Calculated properties

Q: What does DD-RSH-CAM give for the Pt interstitial (Pt_i) in A-La2O3 (remark: this charge state isn't settled)?
A: The dNN(Pt–La) at q = -2 is 2.67 Å.